Task: estimate the r2SCAN result for slip by 1/3[11-20] on the (0001) plane in MoP (molybdenum phosphide) (P-6m2, hexagonal) (remark: not checked against measurements).
Answer: γ_usf with in-plane atomic positions held fixed and relaxation along the plane normal 2563 mJ/m², position of the unstable stacking fault as a fraction of the slip vector (normal relaxation only) 0.5 and ideal shear strength (atoms relaxed only normal to the slip plane) 32.02 GPa

Q: What does LDA on r2SCAN geometries give for slip by 1/2[1-10] on (111) in GaSb (F-43m) (in the shuffle set) (remark: not checked against measurements)?
A: The γ_usf with in-plane atomic positions held fixed and relaxation along the plane normal is 910 mJ/m².

Task: estimate the LDA on r2SCAN geometries result for slip by 1/2[1-10] on the (111) plane in AlAs (aluminum arsenide) (F-43m, cubic) (on the shuffle plane, hole density n_h = 10×10²⁰ /cm³ (free carriers)) (remark: not checked against measurements).
Answer: unstable SFE with both in-plane and out-of-plane relaxation 879 mJ/m²

Task: estimate the LDA on r2SCAN geometries result for slip by 1/2[1-10] on (111) in ZnTe (F-43m) (in the shuffle set) (remark: not checked against measurements).
Answer: unstable SFE with both in-plane and out-of-plane relaxation 673 mJ/m²

Q: What does LDA on r2SCAN geometries give for slip by 1/2[1-10] on the (111) plane in Ge (germanium) (Fd-3m, cubic) (shuffle plane, 2% in-plane biaxial tension) (remark: not checked against measurements)?
A: The γ_usf with in-plane atomic positions held fixed and relaxation along the plane normal is 1298 mJ/m².

Task: estimate the LDA on r2SCAN geometries result for slip by 1/6[-1-12] on the (111) plane in HfC (hafnium carbide) (Fm-3m, cubic) (remark: not checked against measurements; the energy rises all the way to the end).
Answer: γ_usf with in-plane atomic positions held fixed and relaxation along the plane normal 3011 mJ/m²

Task: estimate the PBEsol on r2SCAN geometries result for [10-1](010) slip in TiSi2 (titanium disilicide) (Cmcm, orthorhombic) (d = 1.58 Å between the atomic planes on either side of the cut, cell setting with a < c < b) (remark: not checked against measurements).
Answer: unstable SFE with both in-plane and out-of-plane relaxation 1746 mJ/m²

Q: What does r2SCAN give for slip by 1/3[1-100] on (0001) in Ti (P63/mmc) (remark: not checked against measurements; this method probably overstates the magnetism)?
A: The γ_usf with in-plane atomic positions held fixed and relaxation along the plane normal is 462 mJ/m², the position of the unstable stacking fault as a fraction of the slip vector (normal relaxation only) is 0.74, the ideal shear strength (atoms relaxed only normal to the slip plane) is 6.68 GPa and the γ-surface energy at the full slip vector, atoms relaxed only perpendicular to the slip plane is 343 mJ/m².

Q: What does RPBE on r2SCAN geometries give for slip by [0001] on (11-20) in HfB2 (P6/mmm) (between atomic planes 1.57 Å apart) (remark: not checked against measurements)?
A: The γ_usf with in-plane atomic positions held fixed and relaxation along the plane normal is 3275 mJ/m².

Q: What does r2SCAN give for slip by [100] on (010) in WSi2 (I4/mmm) (between atomic planes 1.61 Å apart) (remark: not checked against measurements)?
A: The γ_usf with in-plane atomic positions held fixed and relaxation along the plane normal is 2384 mJ/m², the position of the unstable stacking fault as a fraction of the slip vector (normal relaxation only) is 0.5 and the ideal shear strength (atoms relaxed only normal to the slip plane) is 25.10 GPa.

Q: What does HSE06 on r2SCAN geometries give for slip by 1/2[1-10] on the (111) plane in Si (silicon) (Fd-3m, cubic) (shuffle plane, 2% in-plane biaxial compression) (remark: not checked against measurements)?
A: The unstable SFE with both in-plane and out-of-plane relaxation is 1754 mJ/m².

Task: estimate the RPBE on r2SCAN geometries result for slip by 1/2[1-10] on the (110) plane in Pb (lead) (Fm-3m, cubic) (remark: not checked against measurements).
Answer: γ_usf with in-plane atomic positions held fixed and relaxation along the plane normal 152 mJ/m²

Task: estimate the PBEsol on r2SCAN geometries result for slip by 1/3[1-100] on (0001) in BeO (P63mc) (in the glide set, under 2% compressive biaxial strain in the plane) (remark: not checked against measurements).
Answer: γ_usf with in-plane atomic positions held fixed and relaxation along the plane normal 1970 mJ/m² and γ-surface energy at the full slip vector, atoms relaxed only perpendicular to the slip plane 50.3 mJ/m²

Task: estimate the PBEsol on r2SCAN geometries result for slip by 1/6[11-2] on (111) in AlP (F-43m) (in the glide set) (remark: not checked against measurements).
Answer: γ_usf with in-plane atomic positions held fixed and relaxation along the plane normal 1424 mJ/m² and γ-surface energy at the full slip vector, atoms relaxed only perpendicular to the slip plane 11.1 mJ/m²

Task: estimate the LDA on r2SCAN geometries result for slip by 1/6[11-2] on the (111) plane in ZnSe (zinc selenide) (F-43m, cubic) (twinning GSFE path, glide set, starting from a crystal with an intrinsic stacking fault on the adjacent plane) (remark: not checked against measurements).
Answer: γ_us (normal relaxation only, referenced to perfect crystal) 832 mJ/m² and GSFE at full slip relative to the perfect crystal, out-of-plane relaxation only 21.5 mJ/m²

Q: What does PBEsol on r2SCAN geometries give for slip by 1/2[1-10] on the (111) plane in BN (boron nitride) (F-43m, cubic) (on the shuffle plane, hole density n_h = 10×10²⁰ /cm³ (free carriers)) (remark: not checked against measurements)?
A: The unstable SFE with both in-plane and out-of-plane relaxation is 6402 mJ/m².